First-principles data

We ran PBEsol on r²SCAN geometries on Au on W's site in amorphous W36Si14N50 (mean over sites) (remark: not checked against measurements; a learned potential made the glass; some hops differ from the host atom's; only 1 site gave a value; sites were chosen for an easy hop of the host's atom) and found that its ΔEa vs W self-diffusion, vacancy hop (barrier difference − binding) is -0.75 eV.